First-principles data

1. In2Ga5P7 (R3m): DFT (r2SCAN) mh* (harmonic average over directions) 0.315 m₀
2. Zn9Li (P4/mmm): hybrid DFT (HSE06) calculated band gap 0.00 eV
3. NaP3 (R-3m): r2SCAN+D3(BJ) (remark: doubtful: it includes the strain energy of another functional's geometry) ΔHf 0.24 eV per atom
4. ScO2 (C2/m), +3% strain along [100], no Poisson relaxation: r2SCAN0 calculated minimum direct band gap 6.429 eV
5. InGa2P3 (I-4m2), ε_biax = +1.5% in the (001) plane: HSEsol calculated minimum direct band gap 1.840 eV
6. γ′-Pt3Al, biaxially strained by +1.6% in the (110) plane, cell otherwise fixed: DFT (LDA) (remark: without LO-TO splitting) maximum zone-center phonon frequency (no LO-TO splitting) 220 cm⁻¹
7. AuGeP (R3m): SCAN (remark: doubtful: it includes the strain energy of another functional's geometry) ΔHf -0.15 eV per atom
8. Sc3Rh2 (P-3m1): hybrid DFT (HSE06) average DOS within approximately ±0.2 eV of the Fermi level 0.556 states/eV per atom
9. NaCaLuF6 (P3): SevenNet-0 (machine-learned potential) ΔHf -3.75 eV per atom
10. MgTi2Ta (Cmmm): DFT (r2SCAN) average DOS within approximately ±0.2 eV of the Fermi level 1.139 states/eV per atom, ⟨vF⟩ 2.580 10⁵ m/s, polarization-averaged intraband plasma energy 3.905 eV, ρ0λ averaged over transport directions 11.53 10⁻¹⁶ Ω m²
11. CsGeAs (P3m1): PBEsol+D3 elastic stiffness constant C33 56.21 GPa, elastic stiffness constant C44 25.69 GPa, Voigt-Reuss-Hill Poisson ratio ν_VRH 0.266, longitudinal wave speed cL in a polycrystal 3.419 km/s, polycrystalline shear wave velocity 1.932 km/s, elastic Debye temperature θD 207.1 K
12. cristobalite-type PNO (I212121), ε_biax = -1% in the (010) plane: DFT (r2SCAN) calculated band gap 5.80 eV